Simulation summary

r2SCAN run on TiMoN2 (101) [Pmmn, #59] finished: workfunction = 3.48 eV
r2SCAN run on Hf8C3N2 (221) [C2/m, #12] finished: workfunction = 3.58 eV
r2SCAN run on LaPtSi2 (001) [Cmcm, #63] finished: workfunction = 3.82 eV
r2SCAN run on Sc6O5 (131) [C2/m, #12] finished: workfunction = 2.32 eV